First-principles data

AlTi3O (No. 63) by MS-B86bl -> density of states within about 0.2 eV of the Fermi level 0.560 states/eV per atom
Al3Cu2Ta3 (No. 156) by HSE06 -> density of states within about 0.2 eV of the Fermi level 0.319 states/eV per atom
(100) SnAg5 surface (No. 65), 8.4 Å thick film by HSE12 -> density of states within about 0.2 eV of the Fermi level 0.164 states/eV per atom
(100) InAg2BaSe4 surface (No. 121), 3.6 Å thick film by HSE06 -> density of states within about 0.2 eV of the Fermi level 1.037 states/eV per atom
Au5Pt (No. 65) by r2SCAN+SOC -> density of states within about 0.2 eV of the Fermi level 0.313 states/eV per atom
ZnZr2Si (No. 38) by PBEsol -> density of states within about 0.2 eV of the Fermi level 0.616 states/eV per atom, mean Fermi velocity 3.772 10⁵ m/s, shear modulus (Hill average) 80.25 GPa, Young's modulus (Hill average) 200.8 GPa, Poisson's ratio (Hill average) 0.251, longitudinal speed of sound in a polycrystal 6.152 km/s
(001) Rh2V surface (No. 62), 15.3 Å thick film by PBEsol -> density of states within about 0.2 eV of the Fermi level 0.812 states/eV per atom
CoSe2 (cobalt diselenide) (No. 164) by HSE06 -> density of states within about 0.2 eV of the Fermi level 0.348 states/eV per atom, mean Fermi velocity 6.961 10⁵ m/s
InFeZr2 (No. 123) by PBEsol -> density of states within about 0.2 eV of the Fermi level 0.810 states/eV per atom, spin polarisation near the Fermi level 25.57 %, shear modulus (Hill average) 15.25 GPa, Young's modulus (Hill average) 43.78 GPa, elastic constant C11 167.8 GPa, elastic constant C12 56.15 GPa
V2S3 (vanadium(III) sulfide) (No. 167) by r²SCAN -> density of states within about 0.2 eV of the Fermi level 0.614 states/eV per atom
Co4Al5Si (C2/m), (010) surface, 4.0 Å film by PBEsol -> density of states within about 0.2 eV of the Fermi level 0.869 states/eV per atom
CrMoW, (100)-oriented film, thickness t ≈ 9 Å (ordered-cell indices), Mn substitution at the outermost Cr sites by PBEsol -> density of states within about 0.2 eV of the Fermi level 0.907 states/eV per atom, spin polarisation near the Fermi level -16.43 %, largest spin moment on one atom 2.472 μB
Sc3Pd2In3 (P-62m), (10-10) surface, 6.4 Å film by r²SCAN -> density of states within about 0.2 eV of the Fermi level 0.825 states/eV per atom
TiMg (No. 129) by r²SCAN -> density of states within about 0.2 eV of the Fermi level 0.535 states/eV per atom, mean Fermi velocity 3.020 10⁵ m/s
ZrCoGa2 (Cmcm), (001) surface, 9.5 Å film by PBEsol -> density of states within about 0.2 eV of the Fermi level 0.530 states/eV per atom
(100) Sn2Ag3Au4 surface (No. 12), 13.1 Å thick film by SG4 -> density of states within about 0.2 eV of the Fermi level 0.320 states/eV per atom
(101) BiZr surface (No. 129), 13.4 Å thick film by PBEsol -> density of states within about 0.2 eV of the Fermi level 0.682 states/eV per atom
Cu2RhSc3, (10-10)-oriented film, t_film ≈ 8 Å, surface ∥ parent {211}_cubic, outermost Cu → Ni by HISS+SOC -> density of states within about 0.2 eV of the Fermi level 0.596 states/eV per atom
(10-10) GaPdMg surface (No. 189), 14.9 Å thick film by r²SCAN -> density of states within about 0.2 eV of the Fermi level 0.327 states/eV per atom
(001) Mo6Ta5Hf surface (No. 71), 20.4 Å thick film by r2SCAN+SOC -> density of states within about 0.2 eV of the Fermi level 0.854 states/eV per atom
Ba2Pt2Al (R-3m), (11-20) surface, 4.4 Å film by r²SCAN (remark: doubtful) -> density of states within about 0.2 eV of the Fermi level 0.723 states/eV per atom
Pt2GaSi (P21/m), (001) surface, 6.2 Å film by MS1 -> density of states within about 0.2 eV of the Fermi level 0.374 states/eV per atom
Sc4TiSb5, (001) film, about 14 Å thick ({100} on the underlying cubic axes) by LDA -> density of states within about 0.2 eV of the Fermi level 0.379 states/eV per atom
CaCu2GaGe (Imm2), (010) surface, 12.2 Å film by HSE06 -> density of states within about 0.2 eV of the Fermi level 0.380 states/eV per atom